r2SCAN predicts that Zr2In9 (space group P-3m1) (remark: metallic, and in good metals electrons carry most of the heat) has a Pugh's ratio B/G of 2.37, a P-wave velocity V_P of 3.58 km s⁻¹, a shear sound velocity of 1.86 km s⁻¹, a v_m of 2.08 km s⁻¹, a Debye temp. of 214 K and an amorphous limit of the lattice thermal conductivity of 0.49 W/m·K.

r2SCAN gives Ca2TaPt4Ga3 (space group P-4m2) (remark: metallic, and in good metals electrons carry most of the heat) a Pugh's ratio B/G of 3.42, a P-wave velocity V_P of 4.00 km s⁻¹, a shear sound velocity of 1.84 km s⁻¹, a v_m of 2.07 km s⁻¹, a Debye temp. of 231 K and an amorphous limit of the lattice thermal conductivity of 0.60 W/m·K.

r2SCAN gives SrAl2(PO4)2F2 (space group P212121) a Pugh's ratio B/G of 1.69, a P-wave velocity V_P of 7.60 km s⁻¹, a shear sound velocity of 4.37 km s⁻¹, a v_m of 4.85 km s⁻¹, a Debye temp. of 641 K and an amorphous limit of the lattice thermal conductivity of 1.8 W/m·K.

r²SCAN+U gives SrCaNiF6 (space group P-31c) a Pugh's ratio B/G of 2.69, a P-wave velocity V_P of 5.26 km s⁻¹, a shear sound velocity of 2.62 km s⁻¹, a v_m of 2.94 km s⁻¹, a Debye temp. of 353 K and an amorphous limit of the lattice thermal conductivity of 0.95 W/m·K.

r2SCAN predicts that LaInGaSn (space group Pmmm) (remark: metallic, and in good metals electrons carry most of the heat) has a Pugh's ratio B/G of 1.85, a P-wave velocity V_P of 3.76 km s⁻¹, a shear sound velocity of 2.11 km s⁻¹, a v_m of 2.35 km s⁻¹, a Debye temp. of 237 K and an amorphous limit of the lattice thermal conductivity of 0.51 W/m·K.

r2SCAN gives Y2CrZnAs2O2 (space group P-4m2) (remark: metallic, and in good metals electrons carry most of the heat) a Pugh's ratio B/G of 2.07, a P-wave velocity V_P of 4.94 km s⁻¹, a shear sound velocity of 2.68 km s⁻¹, a v_m of 2.99 km s⁻¹, a Debye temp. of 344 K and an amorphous limit of the lattice thermal conductivity of 0.86 W/m·K.

r2SCAN predicts that Ti2Ta4Nb (space group P-1) (remark: metallic, and in good metals electrons carry most of the heat) has a Pugh's ratio B/G of 3.43, a P-wave velocity V_P of 4.38 km s⁻¹, a shear sound velocity of 2.01 km s⁻¹, a v_m of 2.26 km s⁻¹, a Debye temp. of 258 K and an amorphous limit of the lattice thermal conductivity of 0.69 W/m·K.

r2SCAN gives La2Ni3CuGe4 (space group P-4m2) (remark: metallic, and in good metals electrons carry most of the heat) a Pugh's ratio B/G of 2.00, a P-wave velocity V_P of 5.01 km s⁻¹, a shear sound velocity of 2.74 km s⁻¹, a v_m of 3.06 km s⁻¹, a Debye temp. of 352 K and an amorphous limit of the lattice thermal conductivity of 0.87 W/m·K.